## the gas-phase dissociative ionization e⁻ + PdH2 → PdH⁺ + H + 2 e⁻
r2SCAN-D4//ωB97X-D3(BJ) results
remark: not checked against measurements; a species has a lower, rearranged form
E_th (thermochemical, 0 K): 10.21 eV

## dipolar dissociation (DD) channel e⁻ + HNSi → H⁻ + [SiN]⁺ + e⁻ (gas phase), parent molecule: iminosilylene
ωB97M-V//ωB97X-D3(BJ) results
remark: not checked against measurements
E_th (thermochemical, 0 K): 14.46 eV

## gas-phase dissociative ionization e⁻ + GeCpCl3 → GeCl3 + Cp⁺ + 2 e⁻
ωB97M-V//ωB97X-D3(BJ) results
remark: not checked against measurements
E_th (thermochemical, 0 K): 10.86 eV

## dissociative electron capture by gaseous HfOBr2 to give HfOBr + Br⁻
PBE0-D3(BJ)//ωB97X-D3(BJ) results
remark: not checked against measurements
E_th (thermochemical, 0 K): 1.01 eV